Simulation summary

formula; space group; method; result
gallogermanate bromide sodalite (Na₄Ga₃Ge₃O₁₂Br); -; r2SCAN; "average net Bader charge per Na atom 0.89 e; average net Bader charge per Ga atom 1.98 e; average net Bader charge per Ge atom 2.49 e; average net Bader charge per O atom -1.34 e; average net Bader charge per Br atom -0.86 e"
VRhGa; P-62m, No. 189; r2SCAN; "average net Bader charge per V atom 1.06 e; average net Bader charge per Rh atom -1.10 e; average net Bader charge per Ga atom 0.04 e"
Na₂Cu(CO₃)(PO₄); P2₁/m, No. 11; r2SCAN; "average net Bader charge per Na atom 0.90 e; average net Bader charge per Cu atom 1.47 e; average net Bader charge per C atom 2.41 e; average net Bader charge per P atom 3.87 e; average net Bader charge per O atom -1.36 e"
Ba₃CrO₆; Cmc2₁, No. 36; r2SCAN; "average net Bader charge per Ba atom 1.54 e; average net Bader charge per Cr atom 2.16 e; average net Bader charge per O atom -1.13 e"
CsLiMoBr₆; C2, No. 5; r2SCAN+U+rVV10; "average net Bader charge per Cs atom 0.88 e; average net Bader charge per Li atom 0.91 e; average net Bader charge per Mo atom 1.75 e; average net Bader charge per Br atom -0.59 e"
Hf₂TiRh₉; P4/mmm, No. 123; r2SCAN; "average net Bader charge per Hf atom 1.79 e; average net Bader charge per Ti atom 1.56 e; average net Bader charge per Rh atom -0.57 e"
Sm2MgIrO6; P21/c; r2SCAN; "average net Bader charge per Sm atom 2.20 e; average net Bader charge per Mg atom 1.75 e; average net Bader charge per Ir atom 1.69 e; average net Bader charge per O atom -1.31 e"
Nd₄Ni₇In₈; Cmmm, No. 65; r2SCAN; "average net Bader charge per Nd atom 1.46 e; average net Bader charge per Ni atom -0.63 e; average net Bader charge per In atom -0.18 e"